Computed values

crystal & space group & method & result \\
\hline
nickel stannate & R3c & r2SCAN+U & maximum phonon frequency 691 cm⁻¹; arithmetic mean of the phonon frequencies 365 cm⁻¹; θ$_D$ (from mean phonon frequency) 699 K; width of the widest forbidden frequency range between phonon bands 26 cm⁻¹; zero-point vibrational energy (ZPVE) 67.8 meV/atom; specific isochoric heat capacity c$_v$ at T = 298 K 0.421 kJ/(kg K) \\
Co$_4$MnSe$_8$ (cobalt manganese selenide) & F-43m & r2SCAN & maximum phonon frequency 280 cm⁻¹; arithmetic mean of the phonon frequencies 179 cm⁻¹; θ$_D$ (from mean phonon frequency) 343 K; width of the widest forbidden frequency range between phonon bands 8 cm⁻¹; zero-point vibrational energy (ZPVE) 33.3 meV/atom; specific isochoric heat capacity c$_v$ at T = 298 K 0.328 kJ/(kg K) \\
Fe$_5$B$_2$ (iron boride) & Cmmm & r2SCAN & maximum phonon frequency 856 cm⁻¹; arithmetic mean of the phonon frequencies 343 cm⁻¹; θ$_D$ (from mean phonon frequency) 658 K; width of the widest forbidden frequency range between phonon bands 139 cm⁻¹; zero-point vibrational energy (ZPVE) 63.8 meV/atom; specific isochoric heat capacity c$_v$ at T = 298 K 0.456 kJ/(kg K) \\
Rb$_3$Ag$_3$P$_2$ (rubidium silver phosphide) & R-3m & r2SCAN+rVV10 & maximum phonon frequency 332 cm⁻¹; highest zone-center longitudinal optical phonon frequency 332 cm⁻¹; arithmetic mean of the phonon frequencies 121 cm⁻¹; θ$_D$ (from mean phonon frequency) 233 K; width of the widest forbidden frequency range between phonon bands 100 cm⁻¹; zero-point vibrational energy (ZPVE) 22.6 meV/atom \\